According to rev-vdW-DF2//r2SCAN+rVV10, the reaction Mo(PhEt)2 → C16H19Mo* + H* (by C-H scission; Mo(PhEt)2 = bis(ethylbenzene)molybdenum) at a full inhibitor layer of butanethiol (bound by BuSH → C4H9S* + ½ H2; 5.9 per nm²), less one molecule per cell, on clean Mo(110) (surface cell area 1.54 nm²) (remark: not checked against measurements; a structure isn't fully relaxed; an unconfirmed saddle) has a transition-state energy (relative to the separated reactants) of 1.44 eV and a shift of the transition-state energy by the inhibitor (inhibited less uninhibited surface, each at its best site) of 4.52 eV.
According to r2SCAN+rVV10, the reaction O-H* + WCl5 → O-WCl4* + HCl at a full inhibitor layer of aniline (bound by aniline + OH* → C6H6N* + H2O; 4.5 per nm²) on amorphous Al2O3 with 7.2 OH per nm² (1.11 nm² cell) (remark: not checked against measurements; from a constrained structure, not a true saddle; one patch of a glass that a learned potential made; the slab has a lower form) has a transition-state energy (relative to the separated reactants) of 2.54 eV, an activation barrier (from the adsorbed state) of 2.99 eV and a shift of the transition-state energy by the inhibitor (inhibited less uninhibited surface, each at its best site) of 3.95 eV.
According to rev-vdW-DF2//r2SCAN+rVV10, the reaction O-[C4H12NSi]* + MoCp2H2 → O-MoH(C5H5)2* + [C4H12NSi]H (MoCp2H2 = bis(cyclopentadienyl)dihydridomolybdenum) at a full inhibitor layer of bis(dimethylamino)dimethylsilane (bound by SiMe2(NMe2)2 + H* → SiC4H12N* + C2H7N; 2.1 per nm²), less one molecule per cell, on amorphous SiO2 with 4.1×10¹⁴ OH/cm² (surface cell area 1.45 nm²) (remark: not checked against measurements; an unconfirmed saddle; one patch of a glass that a learned potential made; the reference layer relaxed to a lower form; the slab has a lower form) has a transition-state energy (relative to the separated reactants) of 2.17 eV and an activation barrier (from the adsorbed state) of 2.85 eV.
At the r2SCAN on r2SCAN+rVV10 geometries level, the reaction Si-C + HF → Si-F + H-C of one molecule with one Si-C bond in a-SiOCN (11 at.% H, Si40O40N18C10H14 supercell) (site-averaged over 3 representative bonds) (remark: barely checked against measurements; the glass is a bond-switching model; probably about 0.2 eV too low, to judge by coupled cluster on molecules) shows a transition-state energy (relative to the free gas and the empty glass) of 1.61 eV and an activation barrier (from the molecule's lowest state beside the bond) of 1.49 eV.
According to r2SCAN+rVV10, the reaction Hf(NEtMe)4 → C12H31HfN4* + H* (by C-H scission; Hf(NEtMe)4 = tetrakis(ethylmethylamido)hafnium) at a full inhibitor layer of butylphosphonic acid (bound by BuPO3H2 → PC4H10O3* + ½ H2; 5.4 per nm²) on bare Cu(111) (1.48 nm² cell) (remark: not checked against measurements; a surface atom is drawn up, over an unknown barrier; from a constrained structure, not a true saddle) has a transition-state energy (relative to the separated reactants) of 3.59 eV, an activation barrier (from the adsorbed state) of 4.19 eV and a shift of the transition-state energy by the inhibitor (inhibited less uninhibited surface, each at its best site) of 4.92 eV.
According to optB88-vdW//r2SCAN+rVV10, the reaction [C2H5O]* + HfCp(NMe2)3 → NMe2* + [C2H5O]Hf(C5H5)(NMe2)2 (HfCp(NMe2)3 = (cyclopentadienyl)tris(dimethylamido)hafnium) at a full inhibitor layer of ethanol (bound by EtOH → C2H5O* + ½ H2; 6.7 per nm²) on clean W(110) (surface cell area 1.48 nm²) (remark: not checked against measurements; an inhibitor lifts off the surface, over an unknown barrier; from a constrained structure, not a true saddle) has a transition-state energy (relative to the separated reactants) of 3.88 eV and an activation barrier (from the adsorbed state) of 4.85 eV.
According to rev-vdW-DF2//r2SCAN+rVV10, the reaction O-H* + HfCp2Cl2 → O-Hf(C5H5)Cl2* + CpH (HfCp2Cl2 = dichlorobis(cyclopentadienyl)hafnium) at a full inhibitor layer of aniline (bound by aniline + OH* → C6H6N* + H2O; 4.2 per nm²) on amorphous HfO2 with 6.7 OH per nm² (1.19 nm² cell) (remark: not checked against measurements; from a constrained structure, not a true saddle; one patch of a glass that a learned potential made) has a transition-state energy (relative to the separated reactants) of 5.09 eV, an activation barrier (from the adsorbed state) of 5.72 eV and a shift of the transition-state energy by the inhibitor (inhibited less uninhibited surface, each at its best site) of 5.51 eV.
According to r2SCAN+rVV10, the reaction [C5H6O2]H* + Ru(EtCp)(dmpd) → [C5H6O2]Ru(EtCp)* + Hdmpd (Ru(EtCp)(dmpd) = (2,4-dimethylpentadienyl)(ethylcyclopentadienyl)ruthenium) at a full inhibitor layer of acetylacetone (enol) (bound by Hacac → C5H7O2* + ½ H2; 2.5 per nm²) on bare Ru(0001) (1.57 nm² cell) (remark: not checked against measurements; the top may be a constrained point on the way into the layer) has a transition-state energy (relative to the separated reactants) of 1.22 eV.